Compound  Case  Theory  Remark  Result
a-In-Zn-O (cation ratio In:Zn = 1:5)  Zn atom (bonded to 5 O; 2.51 Å from the defect) at interstitial H (charge +1; as a hydroxyl; nearest metals Zn at 2.2 Å, Zn at 2.3 Å, Zn at 2.5 Å, Zn at 2.8 Å and Zn at 2.9 Å)  LAK on r2SCAN geometries  such values missed their lab check; a learned potential made the glass  ⁶⁷Zn quadrupole coupling constant (C_Q) -19.0 MHz
amorphous In-Ga-Zn-O (In:Ga:Zn = 5:1:3)  Zn atom (bonded to 5 O at 1.99 to 2.19 Å), sample 6, generated by quenching, no defect introduced  LAK on r2SCAN geometries  such values missed their lab check; a learned potential made the glass  ⁶⁷Zn quadrupole coupling constant (C_Q) 16.9 MHz
amorphous Ga-Zn oxide (Ga:Zn = 1:2)  Zn atom (bonded to 4 O; 3.88 Å from the defect) at interstitial H (charge -1; as a hydroxyl; nearest metals Zn at 2.4 Å, Zn at 2.4 Å, Ga at 2.5 Å, Zn at 2.9 Å and Zn at 3.1 Å)  LAK on r2SCAN geometries  such values missed their lab check; a learned potential made the glass; metals trap two of the electrons, and in HSE06 such forms are almost never as stable as charge +1; includes a lasting rearrangement of the glass  ⁶⁷Zn quadrupole coupling constant (C_Q) -23.8 MHz
a-Ga-Zn-O (cation ratio Ga:Zn = 1:5)  Zn atom (bonded to 4 O; to 5 O without the defect; 2.02 Å from the defect) at an O vacancy (charge +2; the missing O was bonded to 1 Ga and 2 Zn; nearest metals Zn at 2.0 Å, Zn at 2.7 Å, Ga at 2.7 Å, Zn at 2.8 Å and Zn at 3.0 Å)  DFT-r2SCAN  such values missed their lab check; a learned potential made the glass; includes a lasting rearrangement of the glass  ⁶⁷Zn quadrupole coupling constant (C_Q) 21.7 MHz; quadrupole asymmetry parameter η 0.82